Simulation summary

## Sn2GeSi3N8 (Pm)
DFT (PBEsol) results
remark: doubtful
hole effective mass (harmonic mean over directions): 1.696 m_e

## HfZrSn2O8 (hafnium zirconium tin oxide) (P-1, triclinic)
SevenNet-l3i5 (machine-learned potential) results
bulk modulus K: 190 GPa

## LiCoOSe (R3m), (11-20) surface, 9.4 Å film
DFT (PBEsol) results
work function: 4.59 eV

## TaWN2 (tantalum tungsten nitride) (P-6m2, hexagonal), (11-20) face, 8.7 Å thick layer
DFT (PBE) results
near-Fermi-level density of states (DOS, window half-width ≈ 0.2 eV): 0.341 states/eV per atom

## CdHgZnS3 (cadmium mercury zinc sulfide) (P3m1, trigonal), (11-20) face, 8.0 Å thick layer
DFT (PBE) results
IP: 5.87 eV

## Li3Bi (P63/mmc), neutral Bi vacancy, 24-atom cell, Li-rich
r2SCAN+D3(BJ) results
remark: doubtful: it includes the strain energy of another functional's geometry
ΔEf: 1.06 eV

## VTaNbC3 (vanadium tantalum niobium carbide) (P3m1, trigonal), neutral vanadium vacancy (Vac_{V}), 24-atom host supercell
DFT (PBE) results
near-Fermi-level density of states (DOS, window half-width ≈ 0.4 eV): 0.323 states/eV per atom

## Sr2TiZrO6 (strontium titanium zirconium oxide) (P4/mcc, tetragonal)
DFT (PBEsol) results
ΔHf: -3.32 eV per atom

## Si2GeSn (Pmm2, orthorhombic), neutral Si vacancy (VSi) (next to 2 Si and 2 Sn), 32-atom supercell at +2% (001) epitaxial strain ({001} in tetragonal indexing), pure-element chemical potentials
DFT (PBE) results
remark: doubtful: it includes the strain energy of another functional's geometry
ΔEf: 1.68 eV

## GeSi3O8 (C2, monoclinic), neutral interstitial Cu (Cu_{i}), 24-atom host supercell
DFT (r2SCAN) results
calculated maximum gap around the Fermi energy: 1.857 eV
calculated gap between the highest occupied and lowest unoccupied levels: 0.722 eV

## HfZr2N3 (C2/m), (010) surface, 9.6 Å film
optB88-vdW results
near-Fermi-level density of states (DOS, window half-width ≈ 0.2 eV): 0.367 states/eV per atom

## In2AlAsSb2 (P3m1, trigonal), (11-20) face, 8.8 Å thick layer
DFT (PBEsol) results
CBM depth below vacuum: 3.98 eV

## Ti2AsPCl2 (Pm, monoclinic)
PBE+D3(BJ) results
unit-cell parameter a: 5.855 Å
b-axis lattice constant: 3.429 Å
cell length c: 5.936 Å
theoretical density: 3.797 g/cm^3
average nearest-neighbor distance ⟨dNN⟩: 2.448 Å
conventional unit cell angle β: 90.08 °

## intermetallic PtGa (P2_13, cubic), (110) face, 10.4 Å thick layer
DFT (PBEsol) results
near-Fermi-level density of states (DOS, window half-width ≈ 0.2 eV): 0.369 states/eV per atom

## Au5CuSn6 (P-3m1), (10-10) surface, 7.6 Å film
DFT (PBE) results
work function: 4.17 eV

## TaVN2 (Imm2), (100) surface, 5.7 Å film
DFT (PBEsol) results
work function: 4.28 eV